Computed values

1. Be3MgCd2Se6 [C2]: LDA energy of mixing from BeMgSe2 and BeCdSe2 in the P-4m2 structure -2.009 meV/atom